## zinc-blende ZnTe, substitutional Mn on the Zn site, with the pure elements as reservoirs
rev-vdW-DF2 with HSE06 band edges results
remark: not checked against measurements
formation energy with Fermi level in mid gap: 0.71 eV
most stable charge with Fermi level in mid gap: 0.00 e

## γ-InSe (R3m), interstitial Mn, with the pure elements as reservoirs
rev-vdW-DF2 with HSE06 band edges results
remark: a lower state may be missing; not checked against measurements
formation energy with Fermi level in mid gap: 1.16 eV
most stable charge with Fermi level in mid gap: 2 e

## YAG (Y3Al5O12) (Ia-3d), substitutional Ir on the Al site, on the 16a site with 6 O neighbours at a mean 1.92 Å, with the pure elements as reservoirs
rev-vdW-DF2 with HSE06 band edges results
remark: not checked against measurements
formation energy with Fermi level in mid gap: 7.34 eV
most stable charge with Fermi level in mid gap: 0.00 e

## hawleyite (CdS), substitutional Bi on the Cd site, with the pure elements as reservoirs
HSE06 hybrid DFT results
remark: not checked against measurements
formation energy with Fermi level in mid gap: 1.34 eV
most stable charge with Fermi level in mid gap: 1 e
formation energy with Fermi level at valence band top (charge +1): 0.28 eV

## Al8SbAs7 (F-43m), Hf on Al's site, an ordered alloy, on the 16e site with 4 As neighbours at a mean 2.48 Å, with the pure elements as reservoirs
HSE06 hybrid DFT results
remark: a hybrid suits this metal reservoir poorly; not checked against measurements
formation energy with Fermi level in mid gap: 0.80 eV
most stable charge with Fermi level in mid gap: 1 e
formation energy with Fermi level at valence band top (charge +1): -0.03 eV
formation energy with Fermi level at valence band top (charge 0): 1.38 eV

## B4C (Cm), substitutional Te on the C site, on the 2a site with 6 B neighbours at a mean 1.74 Å, with the pure elements as reservoirs
rev-vdW-DF2 with HSE06 band edges results
remark: not converged with the cell's size; an unsure finite-size correction; not checked against measurements
formation energy with Fermi level in mid gap: 8.41 eV
most stable charge with Fermi level in mid gap: 2 e

## tetragonal HfO2, substitutional Ni on the Hf site, with the pure elements as reservoirs
rev-vdW-DF2 with HSE06 band edges results
remark: not checked against measurements
formation energy with Fermi level in mid gap: 8.27 eV
most stable charge with Fermi level in mid gap: -2 e

## cubic ZnS, Pt interstitial, with the pure elements as reservoirs
HSE06 hybrid DFT results
remark: a lower state may be missing; a hybrid suits this metal reservoir poorly; not checked against measurements
formation energy with Fermi level in mid gap: 2.37 eV
most stable charge with Fermi level in mid gap: 0.00 e
formation energy with Fermi level at valence band top (charge +2): 1.01 eV
formation energy with Fermi level at valence band top (charge +1): 1.59 eV
formation energy with Fermi level at valence band top (charge 0): 2.37 eV

## wurtzite InN (P63mc), Au interstitial, with the pure elements as reservoirs
r2SCAN with HSE06 band edges results
remark: an unsure finite-size correction; a lower state may be missing; not checked against measurements
formation energy with Fermi level in mid gap: 2.90 eV
most stable charge with Fermi level in mid gap: 1 e

## ordered Mg0.5Zn0.5Se (P-4m2), substitutional Fe on the Mg site, an ordered alloy, with the pure elements as reservoirs
HSE06 hybrid DFT results
remark: a hybrid suits this metal reservoir poorly; not checked against measurements
formation energy with Fermi level in mid gap: 1.36 eV
most stable charge with Fermi level in mid gap: 0.00 e
formation energy with Fermi level at valence band top (charge +1): 0.73 eV
formation energy with Fermi level at valence band top (charge 0): 1.36 eV

## As2Se3 (C2/m), Te on Se's site, on the 4i site with 3 As neighbours at a mean 2.62 Å, with the pure elements as reservoirs
rev-vdW-DF2 with HSE06 band edges results
remark: a lower state may be missing; not checked against measurements
formation energy with Fermi level in mid gap: 0.22 eV
most stable charge with Fermi level in mid gap: 0.00 e

## ordered AlSb0.75As0.25 (P-43m), substitutional Ga on the Al site, an ordered alloy, with the pure elements as reservoirs
r2SCAN+rVV10 with HSE06 band edges results
remark: not checked against measurements
formation energy with Fermi level in mid gap: 0.16 eV
most stable charge with Fermi level in mid gap: 0.00 e